Simulation summary

Ca2Ag3Au5P4 (Pm) was studied in HSE06 (remark: doubtful: it includes the strain energy of another functional's geometry), where its energy of mixing from CaAg4P2 and CaAu4P2 in the P42/mnm structure equals -21.42 meV/atom.

CaAgAu3P2 (Amm2, No. 38) was studied in PBEsol (remark: doubtful: the cell and its end members may not have kept one structure), where its energy of mixing from CaAg4P2 and CaAu4P2 in the P42/mnm structure equals -13.53 meV/atom.